DFT results

| crystal | system | method | remark | energy relative to 0.75 rock-salt MgO + 0.25 rock-salt SrO [meV per formula unit] |
|---|---|---|---|---|
| MgO in the rock-salt structure with Sr occupying 4 of the 16 Mg sites in the cell | 1 SQS cell, stress = 0 | HSE06 on r2SCAN+rVV10 geometries | not checked against measurements | 417.4 |